formula & symmetry & system & theory & result \\
\hline
Sc$_3$Cu$_3$SiGe$_2$(10$\bar{1}$0) slab & No. 189 & 5.6 Å film & r2SCAN & work function Φ 3.3 eV \\
Ba$_2$CaCu$_2$ZnO$_6$(101) slab & No. 123 & 7.3 Å film & WC & surface formation energy 0.8 J m-2 \\
La4Si2Sb & I-42d & - & mBEEF & mean density of states in a window of roughly ±0.4 eV centred on E$_F$ 0.717 states/eV per atom \\
Mn-Ni-Ga compound MnNi$_3$Ga & - & slab model of the (110) surface, about 8 Å thick (on the ordered crystal's own axes), with Au for the outermost Ni & HSE06 & net magnetic moment μ 1.1 μB/atom \\
HT-TiPtGe & Pnma & (010) surface, 3.9 Å film & PBEsol & surface formation energy 1.9 J m-2 \\
In$_3$NP$_2$ & No. 156 & - & PBEsol & computed HOMO-LUMO gap 0.000 eV \\
Ba$_6$Mg$_6$AsP$_5$H$_6$ & No. 157 & - & PET-MAD-S 1.6 (machine-learned potential) & bulk modulus 40 GPa \\
RbLiCl2 & P4/nmm & (100) surface, 11.8 Å film & WC & VBM depth below vacuum 6.4 eV \\